First-principles data

- SnPt₈Ge (C2/m, #12): WC formation energy -0.10 eV/atom
- Re3Si4 (I4/mmm): DFT (r2SCAN) formation energy -0.26 eV/atom
- In₂BaTeSe₃ (C2, #5): DFT (r2SCAN) formation energy -1.16 eV/atom
- CdMg₆O₇ (R3̄m, #166): DFT (r2SCAN) formation energy -2.75 eV/atom
- Ga₂Zn₂CaBa (P3̄m1, #164): hybrid DFT (HSE06) formation energy -0.40 eV/atom
- Cu2VS4 (P-42m): r²SCAN+rVV10 (remark: doubtful: it includes the strain energy of another functional's geometry) formation energy -0.65 eV/atom
- CdZn3W4O16 (P2): mBEEF (remark: doubtful: it includes the strain energy of another functional's geometry) formation energy -2.05 eV/atom
- ZrRu₃Si₂ (P3̄m1, #164): DFT (LDA) formation energy -0.72 eV/atom
- CdZnSe₂ (Cm, #8): DFT (PBEsol) formation energy -0.60 eV/atom
- Mn2CoPt9 (P-3m1): DFT (LDA) (remark: not the ground state; doubtful: it includes the strain energy of another functional's geometry) formation energy -0.14 eV/atom
- Ga₂Ag₃Ca (Cmmm, #65): DFT (r2SCAN) formation energy -0.25 eV/atom
- Bi₃AsS₃Te₃ (Pm, #6): rVV10 formation energy -0.26 eV/atom